{"formula": "CdI2-type hafnium ditelluride", "xc": "rev-vdW-DF2", "average DOS within approximately ±0.2 eV of the Fermi level [states/eV per atom]": 0.293, "Fermi-surface average of v_F [10⁵ m/s]": 4.575}
{"formula": "Ti4CdSiC2", "sg": "P-6m2", "case": "on the lattice of Ti4InSiC2", "xc": "r2SCAN+SOC", "average DOS within approximately ±0.2 eV of the Fermi level [states/eV per atom]": 0.400}
{"formula": "Ca2Hg3Cu2", "sg": "C2/m", "xc": "r²SCAN", "average DOS within approximately ±0.2 eV of the Fermi level [states/eV per atom]": 0.433}
{"formula": "Mn3N", "sg": "P-6m2", "xc": "HSE06", "average DOS within approximately ±0.2 eV of the Fermi level [states/eV per atom]": 0.370, "Fermi-surface average of v_F [10⁵ m/s]": 5.079}
{"formula": "rhenium trioxide (ReO3)", "sg": "P6/mmm", "xc": "WC", "average DOS within approximately ±0.2 eV of the Fermi level [states/eV per atom]": 0.195, "Fermi-surface average of v_F [10⁵ m/s]": 7.495}
{"formula": "SrMg5Sn2O", "sg": "Cm", "xc": "r²SCAN", "average DOS within approximately ±0.2 eV of the Fermi level [states/eV per atom]": 0.265}
{"formula": "HfSnSe2Te2", "sg": "Cm", "xc": "LDA", "average DOS within approximately ±0.2 eV of the Fermi level [states/eV per atom]": 0.267}
{"formula": "W8Zn", "sg": "I4/mmm", "xc": "PBEsol", "average DOS within approximately ±0.2 eV of the Fermi level [states/eV per atom]": 0.752}